Calculated properties

* cubic NbN (Fm-3m), constant hydrostatic P = 8 GPa, tension ∥ [111], other σij relaxed, σ and ε referenced to the state under P alone: r2SCAN (remark: in r2SCAN the structure is unstable, or nearly so, even before it's strained) length of the most stretched Nb–N bond at 22.5% tensile strain 2.269 Å, length of the most stretched Nb–N bond at 25% tensile strain 2.286 Å, length of the most stretched Nb–N bond at 27.5% tensile strain 2.304 Å, length of the most stretched Nb–N bond at 30% tensile strain 2.321 Å, length of the most stretched Nb–N bond at 32.5% tensile strain 2.340 Å, length of the most stretched Nb–N bond at 35% tensile strain 2.360 Å